Calculated properties

[r²SCAN+rVV10] shorted metal-ferroelectric-metal structure of Pca2_1 Hf0.5Zr0.5O2(001) with O-terminated RuO2(100) as top and bottom electrodes, 8 cation planes thick, ordered alloy, rutile RuO2 strained to fit the film, abrupt single-domain model, polarization counted from cubic fluorite, with 1/2 N added for each outermost cation at its top interface, polarized away from the top interface, at the interface that the polarization points away from (remark: not checked against measurements; the film reconstructed here): area density of O···O contacts spanning the film–electrode interface = 1.3 per nm², shortest contact length between film O and electrode O atoms = 1.44 Å, mean interatomic distance for film–electrode O···O contacts = 1.44 Å, N(film)–Ru(electrode) contacts per unit interface area = 2.5 per nm², shortest contact distance between film N and electrode Ru atoms = 1.84 Å, average contact length d_avg from nitrogen in the film to ruthenium in the electrode = 1.85 Å